Simulation summary

Q: What does PW91 give for the (010) surface plane of orthorhombic Ti₂N₂O (space group Cmc2₁) (film 6.1 angstroms in thickness)?
A: The ionization potential (IP) is 4.50 eV.

Task: estimate the PBEsol result for the (0001) surface plane of α-Ga₂O₃ (film 4.5 angstroms in thickness).
Answer: ionization potential (IP) 6.21 eV

Task: estimate the WC result for a two-dimensional (2D) nanosheet of MnPtSe₂S₂.
Answer: ionization potential (IP) 5.63 eV

Task: estimate the r2SCAN result for the (010) surface plane of monoclinic ordered In₀.₂₅Ga₀.₂₅Al₀.₅Sb (space group Cm) (film 4.4 angstroms in thickness).
Answer: ionization potential (IP) 5.16 eV

Q: What does HSE06@PBE give for the (100) surface plane of tetragonal ordered Ga₀.₈Al₀.₂As (space group I4̄) (film 18.0 angstroms in thickness)?
A: The ionization potential (IP) is 5.27 eV.

Task: estimate the vdW-DF-cx result for a two-dimensional (2D) nanosheet of GaN.
Answer: ionization potential (IP) 5.36 eV

Task: estimate the rev-vdW-DF2 result for a sheet of GeBiSbTe4 (space group R3m) (2 layers) (remark: doubtful).
Answer: ionization potential (IP) 4.85 eV

Task: estimate the PBEsol result for the (001) surface plane of monoclinic Al₂Ge₂O₇ (space group C2/c) (film 9.1 angstroms in thickness).
Answer: ionization potential (IP) 7.98 eV

Q: What does LDA give for the (010) surface plane of thenardite (Na₂SO₄) (film 7.1 angstroms in thickness)?
A: The ionization potential (IP) is 6.69 eV.

Q: What does PBE0@PBE give for the (001) surface plane of monoclinic YNbO₄ (space group P2/c) (film 7.9 angstroms in thickness)?
A: The ionization potential (IP) is 8.78 eV.

Task: estimate the HSE06 result for the (112̄0) surface plane of trigonal ordered Na₀.₅Li₂.₅P (space group P3m1) (film 10.8 angstroms in thickness).
Answer: ionization potential (IP) 3.83 eV

Q: What does LDA give for the (010) surface of Ge2N2O (space group Cmc21) (8.8 Å film)?
A: The ionization potential (IP) is 6.83 eV.

Q: What does MS2 give for the (110) surface plane of zinc-blende Sn₀.₅Ge₀.₅ (H-capped slab of thickness 10.8 Å)?
A: The ionization potential (IP) is 4.61 eV.

Task: estimate the SCAN result for a two-dimensional (2D) nanosheet of rhombohedral GeSb₂Te₄ (space group R3m) (number of layers: 1) (remark: doubtful).
Answer: ionization potential (IP) 5.24 eV

Task: estimate the HSE06 result for the (112̄0) surface plane of rhombohedral Ga₂AlB₂P₅ (space group R3m) (film 7.2 angstroms in thickness).
Answer: ionization potential (IP) 5.76 eV

Q: What does LDA give for the (100) surface plane of tetragonal K₂HgO₂ (space group I4/mmm) (film 7.8 angstroms in thickness)?
A: The ionization potential (IP) is 3.16 eV.